First-principles data

Q: What does DFT-r2SCAN give for monoclinic Y4TaN5 in No. 12?
A: The theoretical band-gap energy is 0.0 eV.

Task: estimate the HSE06+D3 result for MgIn2Se4 in R-3m.
Answer: theoretical band-gap energy 1.4 eV

Q: What does r²SCAN+rVV10 give for hexagonal Ag2O in P-3m1?
A: The theoretical band-gap energy is 0.0 eV.
When Ag2O (Pn-3m) is measured, the band gap is 1.2 eV (approximate value).

Q: What does r²SCAN+U give for trigonal Mg8Ni3O12 in No. 151?
A: The theoretical band-gap energy is 0.6 eV.

Q: What does DFT-HSE06 give for orthorhombic MgZnBr4 in No. 63?
A: The theoretical band-gap energy is 4.1 eV.

Task: estimate the DFT-HSE06 result for hexagonal Na2TaNbO4 in No. 187.
Answer: theoretical band-gap energy 2.2 eV

Q: What does DFT-HSE06 give for rhombohedral RbBaTiNbO6 in No. 160?
A: The theoretical band-gap energy is 3.9 eV.

Task: estimate the r²SCANh result for tetragonal TiTa2W3RuOs2Sn in No. 129.
Answer: theoretical band-gap energy 0.0 eV

Q: What does DFT-HSE06 give for tetragonal Nb8V2Tc4O7 in No. 123?
A: The theoretical band-gap energy is 0.0 eV.

Task: estimate the DFT-HSE06 result for trigonal GeSi2As in No. 164.
Answer: theoretical band-gap energy 0.8 eV

Q: What does r²SCAN+D4 give for orthorhombic La2HPO2 in No. 63?
A: The theoretical band-gap energy is 1.5 eV.

Q: What does DFT-HSE06 give for monoclinic Na4MoO5 in No. 14?
A: The theoretical band-gap energy is 4.3 eV.

Q: What does DFT-r2SCAN give for monoclinic GeSi2H4 in No. 14?
A: The theoretical band-gap energy is 2.1 eV.

Task: estimate the DFT-HSE06 result for MgGeAs2 in I-42d.
Answer: theoretical band-gap energy 1.5 eV

Q: What does DFT-r2SCAN give for monoclinic KMgPO4 in No. 4 (nonmagnetic calculation)?
A: The theoretical band-gap energy is 5.4 eV.

Q: What does DFT-HSE06 give for π-GdBO3 in No. 15?
A: The theoretical band-gap energy is 7.0 eV.

Q: What does DFT-HSE06 give for GeSiBr in P-3m1?
A: The theoretical band-gap energy is 1.3 eV.

Q: What does DFT-r2SCAN give for TiFe2BeSi2 in C2/m?
A: The theoretical band-gap energy is 0.0 eV.

Task: estimate the DFT-r2SCAN result for tetragonal Ca2Nd2TeSe3 in No. 139 (remark: 4f levels left out).
Answer: theoretical band-gap energy 0.0 eV

Q: What does DFT-HSE06 give for tetragonal Sr2CdH4F2 in No. 139?
A: The theoretical band-gap energy is 3.1 eV.

Q: What does DFT-r2SCAN give for tetragonal Pb4MgSeS4 in No. 87?
A: The theoretical band-gap energy is 1.4 eV.

Task: estimate the DFT-HSE06 result for monoclinic HgCdS4 in No. 14.
Answer: theoretical band-gap energy 1.3 eV

Q: What does DFT-r2SCAN give for Zr2MoCo2 in Immm?
A: The theoretical band-gap energy is 0.0 eV.

Q: What does HSE06+D3 give for tetragonal AuAlSiTe4 in No. 82?
A: The theoretical band-gap energy is 1.4 eV.